Calculated properties

WGeO4 (space group P4/mmm), at 12 GPa
functional: PET-MAD-S 1.6 (machine-learned potential)
average volume per atom: 9 A^3/atom

β-YSF
functional: DFT-r2SCAN
E_form: -3.3 eV per atom

PbHgSe2 (space group Amm2), at 4 GPa
functional: DFT-r2SCAN
average DOS within approximately ±0.2 eV of the Fermi level: 0.236 states/eV per atom
average Fermi velocity: 5.121 10⁵ m/s

I4 In1 O12 Rb1 (space group C2), under biaxial strain of +0.5% in the (001) plane
functional: DFT-r2SCAN
remark: doubtful
hole effective mass mh* harmonically averaged over directions: 3.007 m0

As4 Ga7 P2 Sb1 (space group R3m), pressure: 4 GPa
functional: DFT-HSE06
calculated min. direct gap: 0.745 eV

Ga5 In3 N7 Sb1 (space group Pm)
functional: PBEsol+D3(BJ)
remark: doubtful: it includes the strain energy of another functional's geometry
E_form: -0.2 eV per atom

Lu1 O7 Si2 Y1 (space group C2), at the lattice parameters of YLuGe2O7
functional: DFT-r2SCAN
calculated min. direct gap: 5.138 eV

Ir2 Tl5 (space group C2/c)
functional: DFT-PBEsol
K0: 73 GPa